Simulation summary

Crystal; System; Theory; Remark; Initial-state O 1s binding energy relative to the average for oxygen in the defect-free film [eV]; ΔEB(O 1s, initial state) with respect to the same site in the defect-free cell [eV]
non-crystalline In–Ga–Zn oxide with [In]:[Ga]:[Zn] = 2:1:3; "O atom (bonded to 1 In, 1 Ga and 1 Zn; 2.93 Å from the defect) at an O vacancy holding one H (charge -1; as H on metal; the missing O was bonded to 2 In, 1 Ga and 1 Zn; nearest metals In at 1.8 Å, In at 2.2 Å, Ga at 2.4 Å, Zn at 2.8 Å and Zn at 3.4 Å)"; DFT (r2SCAN); "not checked against measurements; a learned potential made the glass; it may ionize in a larger cell; metals trap two of the electrons, and in HSE06 such forms are almost never as stable as charge +1; includes a lasting rearrangement of the glass; without the cell's charged background, about 0.2 eV higher per unit of positive charge; with the core hole its sign may differ"; 0.06; 0.15
amorphous InGaZnO4; "O atom (bonded to 1 In, 1 Ga and 2 Zn; to 1 Ga and 3 Zn without the defect; 2.51 Å from the defect) at interstitial H (charge -1; as H on metal; nearest metals Ga at 1.7 Å, Zn at 1.7 Å, Zn at 2.7 Å, Ga at 3.3 Å and Ga at 3.3 Å)"; DFT (r2SCAN); "not checked against measurements; a learned potential made the glass; usually not the lowest form at this charge; includes a lasting rearrangement of the glass; without the cell's charged background, about 0.2 eV higher per unit of positive charge; with the core hole its sign may differ"; 0.28; -0.43